r2SCAN+rVV10 gives the reaction Mo(PhEt)2 → Mo(PhEt)* + PhEt (Mo(PhEt)2 = bis(ethylbenzene)molybdenum) on F-terminated amorphous SiO2 (4.1 F nm⁻²) (A = 1.45 nm² per cell) (remark: one patch of a glass that a learned potential made; the slab has a lower form) a Mo-F distance at the transition state (a bond that the reaction forms) of 3.36 Å, a Mo-C distance at the transition state (a bond that the reaction breaks, shortest of 6) of 2.17 Å, a Mo-C distance at the transition state (a bond that the reaction breaks, longest of 6) of 3.11 Å and a lower bound on the transition state's imaginary frequency of 134 cm-1.
r2SCAN+rVV10 predicts that the reaction MoF6 → MoF5* + F* on clean (111) facet of Rh (A = 0.99 nm² per cell) (remark: r2SCAN+rVV10's magnetism here may be an artefact) has a Mo-F distance at the transition state (a bond that the reaction breaks) of 2.61 Å, a lower bound on the transition state's imaginary frequency of 81 cm-1 and a zero-point correction to the transition-state energy (relative to the separated reactants) of -0.04 eV.